Computed values

Crystal; Space group; Case; Functional; Result
S3 Ti2; P-31c, No. 163; neutral Ti self-interstitial (Ti_i), 40-atom cell; AM05; density of states N(E) averaged over approximately EF ± 0.4 eV 0.731 states/eV per atom
As3 Be2 Ge2 P1; C2, No. 5; -; GGA-PBEsol; "Voigt–Reuss–Hill shear modulus 56.29 GPa; modulus of elasticity (Hill average) 136.4 GPa; ν (Hill average) 0.211"